DFT results

Task: estimate the HSE06 result for the (010) face of Ca6Se5S (C2/m, no. 12) (Ca2Se2-terminated, with Ca2SeS beneath, from the bulk band edges).
Answer: EA 2.45 eV

Q: What does DD-RSH-CAM give for interstitial H in Mg4TeSe3 (R3m)?
A: The transition level ε(1+/1−) measured from the VBM is 1.46 eV and the transition level ε(1+/1−) measured down from the CBM is 1.77 eV.

Q: What does r2SCAN+rVV10 give for Ce3IBr7 (P3m1, no. 156)?
A: The exfoliation energy normalised by in-plane area is 8.7 meV Å⁻², the E_exf per atom is 54 meV atom⁻¹, the work function of the layer is 3.90 eV and the monolayer total magnetic moment is 4 μB per formula unit.

Q: What does HSE06 give for a random mixed crystal of ZnSn(Sb1−xAsx)2 (x = 0.25) (I-42d, no. 122)?
A: The Eg to the CB edge at the BZ-boundary k-point (0.5, 0.5, 0) is 0.83 eV.

Task: estimate the r2SCAN with HSE06 band edges result for N incorporated on the O sublattice in Sr2ZnPdO5 (Cmc21, no. 36) (site 4a: 0 0.27 0.03).
Answer: ZPL for capture of a valence-band hole (initial charge state -1) 1.71 eV, dFC (hole capture, initial charge state -1) 0.44 eV, mean phonon energy Eph for capture of a hole by the -1 charge state 48 meV, lower bound to the Huang-Rhys S factor for hole capture at a centre in charge state -1 9.1, crossing-point barrier for nonradiative multiphonon hole capture by the center in charge state -1 0.93 eV and luminescence peak if a centre of charge -1 captures a hole radiatively 1.27 eV

Q: What does r2SCAN+rVV10 with HSE06 band edges give for P incorporated on the Se sublattice in BaAsSe3 (P21/c, no. 14) (4e position (0.36, 0.5, 0.27), grown under conditions most conducive to this defect)?
A: The ΔEf(q = +1) with the Fermi energy at the VBM is 1.97 eV, the ΔEf(q = 0) with the Fermi energy at the VBM is 2.33 eV and the ΔEf(q = -1) with the Fermi energy at the VBM is 3.56 eV.

Q: What does r2SCAN with HSE06 band edges give for a vacancy on the Ta sublattice in NaBa3TaO6 (R-3c, no. 167) (remark: further charges may be stable)?
A: The transition level ε(2+/1+) measured from the VBM is 1.22 eV, the transition level ε(2+/1+) measured down from the CBM is 3.70 eV, the transition level ε(1+/0) measured from the VBM is 1.29 eV, the transition level ε(1+/0) measured down from the CBM is 3.64 eV, the transition level ε(0/1−) measured from the VBM is 1.58 eV and the transition level ε(0/1−) measured down from the CBM is 3.34 eV.

Q: What does HSE06 give for Sb incorporated on the Te sublattice in Na4MgTeO6 (C2, no. 5) (remark: further charges may be stable)?
A: The transition level ε(1+/0) measured from the VBM is 0.80 eV, the transition level ε(1+/0) measured down from the CBM is 3.80 eV, the transition level ε(0/1−) measured from the VBM is 1.34 eV and the transition level ε(0/1−) measured down from the CBM is 3.26 eV.

Task: estimate the r2SCAN result for the (211) face of A15 Mo3Ge (Mo-terminated, with MoGe beneath).
Answer: shift of the outer Mo atoms toward the vacuum, relative to the slab midplane -0.24 Å

Task: estimate the r2SCAN with HSE06 band edges result for S on P's site in CdGaPS (R3m) (in the growth that favours it most).
Answer: ΔEf(q = +1) with the Fermi energy at the VBM -0.96 eV and ΔEf(q = 0) with the Fermi energy at the VBM 1.15 eV

Q: What does r2SCAN with HSE06 band edges give for the F self-interstitial in Sr6Al7O16F (I-42d, no. 122) (remark: further charges may be stable)?
A: The transition level ε(0/1−) measured from the VBM is 1.73 eV and the transition level ε(0/1−) measured down from the CBM is 3.53 eV.

Task: estimate the HSE06 result for the (11-20) surface of Ba3Rh(CN)3 (P63/m) (ending in N (out of BaN) over Ba, CN, Ba (out of BaN) and BaCN, from the bulk band edges).
Answer: EA 1.06 eV

Task: estimate the r2SCAN result for the (001) face of α-cristobalite silica (O-terminated, with Si beneath).
Answer: shift of the outer O atoms toward the vacuum, relative to the slab midplane -0.11 Å

Task: estimate the HSE06 result for Sn incorporated on the Hf sublattice next to Sr incorporated on the Hf sublattice in monoclinic hafnium oxide (P21/c, no. 14) (remark: some electrons of Sn_Hf–Sr_Hf(-4) may be the host's own).
Answer: binding energy of the complex (positive = bound) for Fermi energy at the conduction band edge -0.61 eV

Task: estimate the HSE06 result for P incorporated on the S sublattice next to a vacancy on the Mo sublattice in 2H-molybdenum disulfide (remark: P_S–v_Mo(0) can rearrange into a lower defect; P_S–v_Mo can rearrange into a lower defect).
Answer: binding energy of the complex (positive = bound) for Fermi energy at the valence band edge 1.73 eV and binding energy of the complex (positive = bound) for neutral pair from neutral constituents 1.73 eV

Q: What does r2SCAN give for the (20-1) face of CaMg2F6 (C2/m, no. 12) (F-terminated, with Mg beneath)?
A: The occupied surface-state energy relative to the VBM is 0.50 eV and the mean of the two principal surface stresses (tension positive) is 0.3 N/m.